With r²SCAN+rVV10, we obtain for LuInSe2 in R-3m a mass per unit volume of 6.91 g cm⁻³, a ΔE vs. competing phases of 38 meV atom⁻¹ and an energy of cohesion of 4.59 eV atom⁻¹.